DFT results

| formula | symmetry | system | theory | remark | result |
|---|---|---|---|---|---|
| CdSiN2 | I-42d | +2.4% biaxial strain in the (001) plane | DFT-PBEsol | doubtful | hole effective mass (harmonic mean over directions) 1.644 m_0 |
| Na2SiMoN4 | No. 82 | +4.5% isotropic strain within the (001) plane | vdW-DF-C09 | - | hole effective mass (harmonic mean over directions) 1.675 m_0; energy relative to the unstrained structure 17.58 meV/atom; average in-plane stress (tensile positive) 4.550 GPa |